Formula, Symmetry, System, Theory, Remark, Result
Mg3CdTe4, P-43m, "Au_Mg defect, chemically ordered alloy", HSE06, "spin-orbit coupling matters here, and is left out; less sure for a partly filled d or f shell; the host's gap may be too narrow", donor level (0/+1) above Ev 0.24 eV; donor level (0/+1) below Ec 2.51 eV; acceptor level (-1/0) above Ev 0.82 eV; acceptor level (-1/0) below Ec 1.93 eV
Dy2O3, Ia-3, "Re_Dy defect, 8a site, CN = 6 (O), d_avg = 2.28 Å", r2SCAN with HSE06 band edges, "spin-orbit coupling matters here, and is left out; less sure for a partly filled d or f shell; the host's gap may be too narrow", acceptor level (-1/0) above Ev 5.29 eV; acceptor level (-1/0) below Ec 0.16 eV
GaAl3P4, P-43m, "C_Al defect, chemically ordered alloy", DD-RSH-CAM, a charge may not be stable; this method missed its lab check, donor level (0/+1) above Ev 1.84 eV; donor level (0/+1) below Ec 0.63 eV; acceptor level (-1/0) above Ev 1.94 eV; acceptor level (-1/0) below Ec 0.52 eV
LiNbO3-type LiTaO3, -, P_Ta defect, r2SCAN with HSE06 band edges, the carriers may be the host's own; a charge may not be stable; the host's gap is unsure; the carriers probably lie mostly on the host's atoms, transition level (+2/+4) above Ev 1.58 eV; transition level (+2/+4) below Ec 3.86 eV
HfZrO4, Pc, "N_O defect, initial O site with Hf×2, Zr×2 at ⟨d⟩ = 2.19 Å, final O site after gaining an electron with Hf×2, Zr×2 at ⟨d⟩ = 2.19 Å, spin moment 0 μB at q = +5, 1 μB at q = +4, metastable configuration for q = +4", HSE06, it has rearranged away from the named sites; one charge is never the lowest (negative U); an unsure charge correction; a lower structure may be missing, transition level (+4/+5) above Ev 3.88 eV; transition level (+4/+5) below Ec 1.74 eV
m-HfO2, -, "nearest-neighbor Ta_Hf–H_i pair, spin state with total moment 1 μB for defect charge -1 and 2 μB for defect charge -2, metastable form of the defect at charge -1", HISS, the pair isn't bound at some charges; this method missed its lab check, double acceptor level (-2/-1) above Ev 5.97 eV; double acceptor level (-2/-1) below Ec 0.60 eV
wurtzite GaN, P63mc, "Ge on Ga's site next to a vacancy of Ga, net spin 1 μB at charge -1 and 0 μB at charge -2", HSE06, -, double acceptor level (-2/-1) above Ev 1.89 eV; double acceptor level (-2/-1) below Ec 1.32 eV
ZB GaAs, -, "Pd_Ga defect, most favourable atomic arrangement for each defect charge", r2SCAN, the spin is unsure, acceptor level (-1/0) above Ev 0.51 eV; pressure coefficient of ε(0/-1) − EV 0 meV/GPa; pressure derivative of the (0/-1) level depth below the conduction-band minimum 111 meV/GPa
3C-SiC, F-43m, "Au on Si's site, net spin 3 μB at charge 0 and 2 μB at charge -1", HSE06, the spin is unsure, acceptor level (-1/0) above Ev 1.65 eV; acceptor level (-1/0) below Ec 0.58 eV
wurtzite InN, P63mc, K_i defect, r2SCAN with HSE06 band edges + a hydrogenic model with r2SCAN's band mass, an unsure finite-size correction; a lower state may be missing; this method missed its lab check, donor level (0/+1) above Ev 0.67 eV; donor level (0/+1) below Ec 0.01 eV
Te interstitial inside the layer of free-standing monolayer 2H-MoTe2, -, -, rev-vdW-DF2, the same atoms are lower as another defect; such values missed their lab check, donor level (0/+1) above Ev 0.38 eV; acceptor level (-1/0) below Ec -0.01 eV
rutile MgF2, P42/mnm, C on Mg's site, G0W0 from r2SCAN + r2SCAN relaxation energies, the host's gap may be too narrow; not converged with the cell's size; not checked against measurements, double donor level (+1/+2) above Ev 6.23 eV; donor level (0/+1) above Ev 6.01 eV; acceptor level (-1/0) above Ev 8.46 eV
corundum (Al2O3), -, "nearest-neighbor Ge_Al–V_Al pair, most favourable atomic arrangement for each defect charge", r2SCAN, not checked against measurements, double acceptor level (-2/-1) above Ev 0.94 eV; pressure coefficient of ε(-1/-2) − EV 7 meV/GPa; pressure derivative of the (-1/-2) level depth below the conduction-band minimum 42 meV/GPa
Al8SbAs7, F-43m, "Cd_Al defect, site 16e of an ordered alloy, neighbours 3×As and 1×Sb, ⟨d⟩ = 2.49 Å", HSE06, not checked against measurements, acceptor level (-1/0) above Ev 0.74 eV; acceptor level (-1/0) below Ec 0.92 eV
zinc-blende CdS, F-43m, "vanadium (V, which isn't a vacancy) on Cd's site", DD-RSH-CAM, less sure for a partly filled d or f shell; this method missed its lab check, donor level (0/+1) above Ev 1.91 eV; donor level (0/+1) below Ec 0.77 eV
freestanding 1T-SnSe2 monolayer with one N adatom, -, -, r2SCAN+rVV10 with spin–orbit coupling, the same atoms are lower as another defect; such values missed their lab check, double donor level (+1/+2) above Ev -0.46 eV; double donor level (+1/+2) below Ec 1.53 eV; defect level ε(+2/+1) with respect to the vacuum level -6.75 eV; donor level (0/+1) above Ev 0.13 eV; donor level (0/+1) below Ec 0.95 eV; defect level ε(+1/0) with respect to the vacuum level -6.17 eV
zinc-blende AlAs, F-43m, Re_Al defect, G0W0 from r2SCAN + r2SCAN relaxation energies, "spin-orbit coupling matters here, and is left out; less sure for a partly filled d or f shell; not converged with the cell's size; not checked against measurements", donor level (0/+1) above Ev 0.98 eV
Si2CN4, Aea2, Li_C defect, HSE06, the host's gap may be too narrow, triple donor level (+2/+3) above Ev 1.31 eV; triple donor level (+2/+3) below Ec 4.48 eV; double donor level (+1/+2) above Ev 2.11 eV; double donor level (+1/+2) below Ec 3.67 eV; donor level (0/+1) above Ev 3.16 eV; donor level (0/+1) below Ec 2.62 eV
interstitial Cl inside the layer in free-standing monolayer ZrNCl (β), -, -, r2SCAN+rVV10 with spin–orbit coupling, the same atoms are lower as another defect; its charges may be different centres; such values missed their lab check, double donor level (+1/+2) above Ev -0.33 eV; double donor level (+1/+2) below Ec 2.52 eV; defect level ε(+2/+1) with respect to the vacuum level -7.27 eV; donor level (0/+1) above Ev 1.27 eV; donor level (0/+1) below Ec 0.92 eV; defect level ε(+1/0) with respect to the vacuum level -5.68 eV
diamond cubic Si, -, "nearest-neighbor Ga_Si–Ga_Si pair, total magnetic moment 1 μB for q = -1 and 0 μB for q = -2", HISS, the pair isn't bound at some charges; this method missed its lab check, double acceptor level (-2/-1) above Ev 1.11 eV; double acceptor level (-2/-1) below Ec 0.31 eV
zinc-blende GaP, F-43m, "Pd on Ga's site, net spin 1 μB at charge -2 and 0 μB at charge -3", DD-r2SCAN, -, triple acceptor level (-3/-2) above Ev 2.03 eV; triple acceptor level (-3/-2) below Ec 0.33 eV
α-quartz SiO2, P3221, "nearest-neighbor C_Si–Ge_Si pair, total magnetic moment 1 μB for q = -1 and 0 μB for q = -2", DD-r2SCAN, one charge is never the lowest (negative U); the same atoms are lower as another defect, double acceptor level (-2/-1) above Ev 8.30 eV; double acceptor level (-2/-1) below Ec 2.28 eV
N interstitial inside the layer of free-standing monolayer 2H-MoS2, -, -, HSE06, the same atoms are lower as another defect; a charge is only barely stable; such values missed their lab check, donor level (0/+1) above Ev 0.15 eV; donor level (0/+1) below Ec 2.07 eV; defect level ε(+1/0) with respect to the vacuum level -6.23 eV
an extra Co atom in densified amorphous SiO2, -, mean over cells' lowest sites, PBEsol on r2SCAN geometries, not checked against measurements; the glass is a bond-switching model, double donor level (+1/+2) above Ev 1.75 eV; donor level (0/+1) above Ev 3.45 eV; acceptor level (-1/0) above Ev 4.17 eV
Ge4Se3S, P-1, "K_Ge defect, chemically ordered alloy, 2i lattice site, coordination shell of 1 S and 2 Se with mean radius 2.53 Å", HSE06 + a hydrogenic model with r2SCAN's band mass, not checked against measurements, acceptor level (-1/0) above Ev 0.04 eV; acceptor level (-1/0) below Ec 1.42 eV
zinc-blende CdTe, F-43m, Rh on Cd's site, r2SCAN+rVV10 with HSE06 band edges, "spin-orbit coupling matters here, and is left out; less sure for a partly filled d or f shell", donor level (0/+1) above Ev 0.29 eV; donor level (0/+1) below Ec 1.28 eV; acceptor level (-1/0) above Ev 1.29 eV; acceptor level (-1/0) below Ec 0.28 eV
freestanding monolayer 2H-WSe2 with NH3 at the Se site, -, -, r2SCAN+rVV10 with spin–orbit coupling, such values missed their lab check, double donor level (+1/+2) above Ev -0.25 eV; double donor level (+1/+2) below Ec 1.66 eV; defect level ε(+2/+1) with respect to the vacuum level -5.34 eV
rutile SnO2, P42/mnm, "Mo on Sn's site, in its lowest form at each charge", HSE06, not checked against measurements, double donor level (+1/+2) above Ev 1.23 eV; pressure coefficient of ε(+2/+1) − EV -1 meV/GPa; pressure derivative of the (+2/+1) level depth below the conduction-band minimum 56 meV/GPa
ferroelectric LiNbO3, R3c, Sn_Nb defect, HSE06, a charge may not be stable; the carriers may be the host's own; the host's gap is unsure; not checked against measurements, triple donor level (+2/+3) above Ev 1.08 eV; triple donor level (+2/+3) below Ec 4.05 eV
N adatom on free-standing monolayer WSi2N4, -, -, rev-vdW-DF2, an unsure charge correction; such values missed their lab check, double acceptor level (-2/-1) above Ev 2.25 eV; double acceptor level (-2/-1) below Ec -0.17 eV; defect level ε(-1/-2) with respect to the vacuum level -3.10 eV
InGaZnO4, P2/m, "nearest-neighbor Li_Zn–Li_Zn pair, no cation disorder, net spin moment 0 μB in charge state 0 and 1 μB in charge state -1, charge state -1 being a metastable configuration", HSE06, -, acceptor level (-1/0) above Ev 0.90 eV; acceptor level (-1/0) below Ec 2.12 eV
MgZn7Se8, F-43m, "Rh_Zn defect, alloy with ordered site occupancy, 4b crystallographic site with 4 adjacent selenium atoms, 2.47 Å away on average", HSE06, less sure for a partly filled d or f shell; the host's gap may be too narrow, donor level (0/+1) above Ev 0.29 eV; donor level (0/+1) below Ec 2.21 eV; acceptor level (-1/0) above Ev 2.03 eV; acceptor level (-1/0) below Ec 0.47 eV